Computed values

Q: What does optB88-vdW//rev-vdW-DF2 give for Mo(NH₂)(PF₃)₃(ad) → Mo(NH)(PF₃)₃(ad) + H(ad) on β-Mo₂N(001) (Mo/N-terminated) (remark: the same calculation in rev-vdW-DF2 missed its lab check)?
A: The barrier height from the adsorbed reactant to the transition state is 1.59 eV.